* methylated a-SiO2 slab modeling SiOCH, bearing 2.8 Si-CH3 groups and 1.4 OH groups per nm², reaction O-H* + SiMe2(tBu)(NMe2) → O-SiMe2(tBu)* + HNMe2 (SiMe2(tBu)(NMe2) = (tert-butyl)(dimethylamino)dimethylsilane), 1.45 nm² periodic slab model: ωB97M-V//r²SCAN+rVV10 with a CCSD(T) cluster correction (remark: not checked against measurements; one patch of a glass that a learned potential made; the slab may have a lower form) reaction energy (from the separated reactants to the adsorbed products) -1.53 eV, reaction energy (from the separated reactants to the separated products) -1.10 eV, desorption energy of the gaseous product 0.43 eV
* N–O bond scission of NO* to N* + O* over Mo(111): optB88-vdW//rev-vdW-DF2 (remark: not checked against measurements) reaction energy (each species adsorbed separately) -2.76 eV